First-principles data

formula; system; theory; remark; result
hydroxylated monoclinic ZrO2(-111), with 4.5 bridging OH per nm²; Pt atom (bonded to 8 C) of intact adsorbed Pt(MeCp)Me3, coverage 0.75 per nm²; r²SCAN ΔSCF on r²SCAN+rVV10 geometries; "not checked against measurements; less sure for a transition metal in a compound"; "core-level Pt 4f7/2 binding-energy shift (relative to Pt bonded to 8 C in gaseous Pt(MeCp)Me3) -0.62 eV; initial-state part of the Pt 4f7/2 shift (relative to Pt bonded to 8 C in gaseous Pt(MeCp)Me3) 0.26 eV; final-state (screening) part of the Pt 4f7/2 shift (relative to Pt bonded to 8 C in gaseous Pt(MeCp)Me3) -0.88 eV"
bare (10-10) facet of hexagonal wurtzite ZnO; "surface Zn atom (bonded to 3 O, and to N of the adsorbate; 0.1 Å above the adsorbate-free surface's top heavy atom; one of 2 alike) beside the adsorbed product of the step Sn(NMe2)4 → Sn(NMe2)3* + NMe2*, areal coverage of 0.75 per square nanometer"; r²SCAN on r²SCAN+rVV10 geometries; the product may have lower forms; "initial-state Bader charge of Zn (no core hole) 1.24 e; Bader charge on core-ionised Zn, counting the hole's positive charge 1.79 e; highest minus lowest initial-state Zn 2p3/2 core-level shift (CLS) among like atoms 0.16 eV"
surface reaction CH3CH(CH3)OH_ads → CH3CH(CH2)OH_ads + H_ads on Mo(110) with 8.0 × 10¹⁴ cm⁻² of preadsorbed Cl; supercell area of 1.12 nm²; harmonic transition-state theory on optB88-vdW//rev-vdW-DF2; "the same calculation in rev-vdW-DF2 missed its lab check on clean surfaces' barriers; the layer rearranges into a higher form than its reference, and a lower one may exist; the barrier may be too high, as the path starts above the reactants' lowest state; may be too fast, as any rise to the separated fragments isn't counted"; "log10 k_fwd (s⁻¹) at 200 °C -4.8; log10 k_fwd (s⁻¹) at 300 °C -1.8; log10 k_fwd (s⁻¹) at 400 °C 0.3"
4H-SiC; substitutional iron on the silicon site (Fe_Si), at the h site of Si, total magnetic moment 5 μ_B for q = -1 and 4 μ_B for q = -2; r2SCAN meta-GGA; "one charge would lose its carrier to a band; this method missed its lab check"; "E(-/2-) - E_VBM 2.63 eV; E_CBM - E(-/2-) -0.02 eV"